compound & space group & system & theory & remark & result \\
\hline
tetragonal Sn2Os & I4/mcm & -1.5% strain applied along the [100] axis & DFT-PBEsol & - & computed band gap 0.0 eV \\
monoclinic VHf2S2Se4 & Cm & lattice parameters set to Hf2TaS2Se4 values & r²SCAN+D3(BJ) & - & density of states within about 0.2 eV of the Fermi level 0.361 states/eV per atom; spin polarisation near the Fermi level 67.79 %; largest spin moment on one atom 1.359 μB \\
orthorhombic NiTaB & Cmcm & - & DFT-HSE06 & - & computed band gap 0.0 eV \\
cubic Co6Ta2B & Fm-3m & nonmagnetic calculation & MS-B86bl & - & density of states within about 0.2 eV of the Fermi level 0.744 states/eV per atom; energy relative to the ferromagnetic start 8.14 meV per Co atom \\
rhombohedral TiTaSi2 & R-3m & - & DFT-PBEsol & - & density of states within about 0.2 eV of the Fermi level 0.603 states/eV per atom; mean Fermi velocity 4.052 10⁵ m/s \\
tetragonal AlZnRhIr & P4222 & - & rev-vdW-DF2 & doubtful: it includes the strain energy of another functional's geometry & energy relative to the F-43m order 2.178 meV/atom \\
Co2NiGa3 & P4/mmm & - & MACE-MPA-0 (machine-learned potential) & doubtful: it relaxed to a cell whose proportions differ from the given one's by over 8% & shear modulus (Hill average) 61.07 GPa; Young's modulus (Hill average) 163.4 GPa; elastic constant C11 213.0 GPa; elastic constant C12 146.9 GPa; elastic constant C13 145.7 GPa; elastic constant C33 207.2 GPa \\
NbTi2SSe5 & P3m1 & +3% biaxial strain in the (0001) plane & rev-vdW-DF2 & - & density of states within about 0.2 eV of the Fermi level 0.491 states/eV per atom; energy relative to the unstrained cell 15.67 meV/atom; mean in-plane stress, positive in tension 3.809 GPa \\